When 3C-SiC (space group F-43m) is calculated with PBE (remark: doubtful: it includes the strain energy of another functional's geometry), the energy per atom referenced to the R3m structure is 0.32 meV per atom.